crystal	space group	theory	remark	ΔE_mix vs. Fm-3m BaO and Fm-3m SrO [meV/atom]
cubic ordered Ba0.25Sr0.75O	Pm-3m	HSE06	doubtful: it includes the strain energy of another functional's geometry	37.83